DFT results

## monoclinic BaSe3 (C2/m, monoclinic)
PET-OMat-S (machine-learned potential) results
shear modulus (Hill average): 16.23 GPa
Young's modulus (Hill average): 42.31 GPa
Poisson's ratio (Hill average): 0.304
longitudinal speed of sound in a polycrystal: 3.352 km/s
transverse speed of sound in a polycrystal: 1.780 km/s
elastic Debye temperature: 189.9 K

## cubic MgZn3Se4 (P-43m, cubic)
PET-MAD-S 1.6 (machine-learned potential) results
shear modulus (Hill average): 26.20 GPa
Young's modulus (Hill average): 68.18 GPa
elastic constant C11: 79.37 GPa
elastic constant C12: 46.08 GPa
elastic constant C44: 35.50 GPa
Poisson's ratio (Hill average): 0.301

## ZrPtSSe3 (Pm)
rVV10 results
shear modulus (Hill average): 21.24 GPa
Young's modulus (Hill average): 54.18 GPa
Poisson's ratio (Hill average): 0.275

## tetragonal WMo2Ta (P4/mmm, tetragonal)
PET-OMAD-S (machine-learned potential) results
shear modulus (Hill average): 91.61 GPa
Young's modulus (Hill average): 244.7 GPa
elastic constant C11: 405.7 GPa
elastic constant C12: 171.6 GPa
elastic constant C13: 169.0 GPa
elastic constant C33: 399.2 GPa

## MgPbCdSnTe4 (P2/m)
BEEF-vdW results
shear modulus (Hill average): 19.42 GPa
Young's modulus (Hill average): 50.13 GPa
highest zone-centre vibration of the computed cell: 171.5 cm⁻¹
energy of mixing from Pb2CdSnTe4 and Mg2CdSnTe4 in the P2/m structure: 7.425 meV/atom
Poisson's ratio (Hill average): 0.291
longitudinal speed of sound in a polycrystal: 3.225 km/s

## tetragonal IrCuSn4 (P4/mmm, tetragonal)
PET-OMat-S (machine-learned potential) results
shear modulus (Hill average): 20.82 GPa
Young's modulus (Hill average): 57.56 GPa
elastic constant C11: 113.6 GPa
elastic constant C12: 83.78 GPa
elastic constant C13: 56.42 GPa
elastic constant C33: 115.1 GPa

## tetragonal In5N4As (I-4m2, tetragonal)
PET-OMAD-S (machine-learned potential) results
shear modulus (Hill average): 32.41 GPa
Young's modulus (Hill average): 88.37 GPa
elastic constant C11: 151.0 GPa
elastic constant C12: 76.38 GPa
elastic constant C13: 95.10 GPa
elastic constant C33: 134.4 GPa

## tetragonal Rb2Li2SeTe (P4mm, tetragonal)
PET-MAD-S 1.6 (machine-learned potential) results
shear modulus (Hill average): 13.12 GPa
Young's modulus (Hill average): 32.80 GPa
elastic constant C11: 42.89 GPa
elastic constant C12: 8.82 GPa
elastic constant C13: 14.83 GPa
elastic constant C33: 33.96 GPa

## hexagonal BaPt3Ge2 (P6/mmm, hexagonal)
PET-OMat-S (machine-learned potential) results
remark: doubtful: it relaxed to a cell whose proportions differ from the given one's by over 8%
shear modulus (Hill average): 30.75 GPa
Young's modulus (Hill average): 84.21 GPa
elastic constant C11: 141.9 GPa
elastic constant C12: 80.37 GPa
elastic constant C13: 82.28 GPa
elastic constant C33: 208.4 GPa

## tetragonal CaAuSi (P4/nmm, tetragonal)
MACE-MPA-0 (machine-learned potential) results
shear modulus (Hill average): 28.69 GPa
Young's modulus (Hill average): 75.26 GPa
elastic constant C11: 108.2 GPa
elastic constant C12: 29.45 GPa
elastic constant C13: 55.02 GPa
elastic constant C33: 108.0 GPa

## monoclinic Ni5Pt3Al2 (Pm, monoclinic)
EAM (force field) results
shear modulus (Hill average): 42.92 GPa
Young's modulus (Hill average): 118.0 GPa
highest zone-centre vibration of the computed cell: 310.0 cm⁻¹
energy of mixing from Ni4Al and Pt4Al in the I4/m structure: -80.13 meV/atom
Poisson's ratio (Hill average): 0.375
longitudinal speed of sound in a polycrystal: 4.206 km/s

## orthorhombic CaScCuTe3 (Cmcm, orthorhombic)
DFT (PBEsol) results
shear modulus (Hill average): 15.39 GPa
Young's modulus (Hill average): 41.71 GPa
Poisson's ratio (Hill average): 0.355
longitudinal speed of sound in a polycrystal: 3.442 km/s
transverse speed of sound in a polycrystal: 1.632 km/s
elastic Debye temperature: 185.9 K